Computed values

V2Pd3 (Cmcm), (001) surface, 6.5 Å film
functional: MACE-MPA-0 (machine-learned potential)
E_surf: 1.6 J/m^2

Sn2ZrS6 (P-31m), two-dimensional crystal, 2 monolayers
functional: LDA
calculated E_gap: 0.8 eV

Ag5Sr (F-43m), neutral silver vacancy (V_{Ag}) (16-fold site), 24-atom supercell
functional: N12
N(E) within ~0.4 eV of EF: 0.383 states/eV per atom

ordered Cs2K0.5Na0.5As (P-6m2)
functional: HSE06
mass density: 3.601 g/cc
mean nearest-neighbour distance: 3.576 Å
cell parameter a: 5.741 Å
lattice parameter c: 12.01 Å
mean separation ⟨d⟩ between cesium and its 11 closest neighbors: 3.891 Å

W2CuLaO8 (P-1), substitutional phosphorus on the oxygen site (P_{O}) (site 7 of 8), substituted fraction x = 1/16
functional: PBEsol
cell spin magnetic moment: 1 μB
maximum spin magnetic moment on a single atom: 0.262 μB

ordered BeSiP0.5Sb0.5As (P1)
functional: B1WC
calculated E_gap: 1.0 eV

Co2Pd4Ni5 (C2/m)
functional: r²SCAN
mean separation ⟨d⟩ between cobalt and its 12 closest neighbors: 2.548 Å

Pt4Ta(101) surface (I4/m), 13.3 Å thick film
functional: LDA
remark: doubtful: it includes the strain energy of another functional's geometry
E_surf: 2.7 J/m^2

2H-CuYO2 (P63/mmc), substitutional cobalt on the copper site (Co_{Cu}), substituted fraction x = 1/8
functional: HSE06
substitution energy E_sub: -0.2 eV

Sc2S3 (P-3m1)
functional: GW (G₀W₀@r2SCAN)
calculated minimum direct band gap: 3.908 eV
observed: Sc2S3 (Fddd): band gap = 2.78 eV

Ti2TeSe6 (C2/m)
functional: r2SCAN+D3(BJ)
enthalpy of formation: -0.8 eV/atom

ordered Cd0.4Hg0.2Zn0.4S(010) surface (Cm), 6.0 Å thick film
functional: HSEsol
EA: 3.8 eV

Rh5VMg2B2 (P4/mbm), neutral magnesium vacancy (Vac_{Mg}), 40-atom supercell
functional: r²SCAN
N(E) within ~0.4 eV of EF: 0.360 states/eV per atom
spin polarization around the Fermi energy: 16.47 %
cell spin magnetic moment: 0.985 μB
maximum spin magnetic moment on a single atom: 0.316 μB

PdPtSi (Pm), substitutional copper on the platinum site (Cu_{Pt}) (site 1 of 3), substituted fraction x = 1/12
functional: HSE06
N(E) within ~0.4 eV of EF: 0.137 states/eV per atom

BaZrO3 (I4/mcm), V substituting for Zr, 1 in 8
functional: HSE06
calculated gap between the highest occupied and lowest unoccupied levels: 3.071 eV
cell spin magnetic moment: 1 μB
maximum spin magnetic moment on a single atom: 0.850 μB

Si7Ge2Sn5 (Cm)
functional: HSE06
calculated maximum bandgap in the neighbourhood of the Fermi energy: 0.346 eV
calculated gap between the highest occupied and lowest unoccupied levels: 0.346 eV